Q: What does HSE06+D3 give for trigonal In2MgTe2Se2 in No. 164?
A: The computed band gap is 2.1 eV.

Task: estimate the r2SCAN meta-GGA result for a (001) slab of tetragonal Pt3Be2Zn intermetallic in No. 123 (remark: on (001), with the saddle 0.21 eV below the gas).
Answer: barrier to splitting gaseous H2S in r2SCAN 0.00 eV

Q: What does r2SCAN+DMFT at 600 K give for pyrochlore yttrium ruthenate (double counting: following, kelvin: 600)?
A: The magnetic ions' share of the states at the poorer edge of the gap by DMFT, taken as 0 if there is no gap or a wide band sets it is 0.00 %.

Task: estimate the r2SCAN meta-GGA result for a (11-3) slab of monoclinic potassium cadmium oxide (K2Cd2O3) in No. 14.
Answer: surface energy 0.6 J/m2

Task: estimate the HSE06 hybrid DFT result for monoclinic ScSbSe3 in No. 11.
Answer: computed least direct gap 1.44 eV and computed band gap with spin-orbit coupling 1.04 eV

Q: What does DD-r2SCANH with spin-orbit coupling give for monoclinic magnesium mercury cadmium telluride (MgHg2Cd2Te5) in No. 5?
A: The computed band gap is 1.1 eV.

Task: estimate the GW (G0W0 from r2SCAN) result for hexagonal potassium zinc arsenide (KZnAs) in No. 194 (start: r²SCAN).
Answer: computed band gap 1.4 eV

Task: estimate the r2SCAN+rVV10 result for ZrAu in P4/mmm.
Answer: shear modulus 43 GPa and Young's modulus 116 GPa

Task: estimate the r2SCAN meta-GGA result for monoclinic TiYO3F in No. 12.
Answer: elongation of the equilibrium shape 1.02, flatness of the equilibrium shape 1.16, share of the equilibrium shape on its main form of face 34 %, mean surface energy of the equilibrium shape 0.76 J/m², formation energy of a 5 nm particle -3.658 eV per atom and sphericity of the equilibrium shape 0.87

Task: estimate the r2SCAN+rVV10, against HSE06's band edges result for interstitial Li in InAsS3 in Cmc21.
Answer: defect's donor level, below the conduction-band bottom 0.14 eV, defect's acceptor level, above the valence-band top 1.36 eV and defect's deepest level, from the nearer band edge 0.14 eV

Q: What does r2SCAN+rVV10 give for the trigonal Sr2H3I (0001) surface in No. 164?
A: The surface energy is 0.5 J/m2.

Q: What does r2SCAN meta-GGA give for tetragonal neodymium scandium germanide (NdScGe) in No. 139 (remark: 4f moments left out)?
A: The net moment is 0.3 μB/atom.

Task: estimate the r2SCAN meta-GGA result for the (01-15) surface of LuFe2Co in R-3m.
Answer: surface energy 2.0 J/m2

Q: What does r2SCAN meta-GGA give for the monoclinic InRb2Ge4As7 (401) surface in No. 8?
A: The surface energy is 0.3 J/m2.

Q: What does the study of doping limits (r2SCAN, against HSE06's band edges) give for tetragonal silver cadmium aluminum sulfide (AgCd2AlS4) in No. 121?
A: The n-type doping limit below the conduction-band bottom is 0.42 eV and the p-type doping limit above the valence-band top is 0.74 eV.

Task: estimate the RPBE result for the (110) surface of Pd13Te3 in Fd-3m (remark: on the Pd4Te side of (110), with the saddle 0.05 eV below the gas).
Answer: barrier to splitting gaseous O2 in RPBE 0.00 eV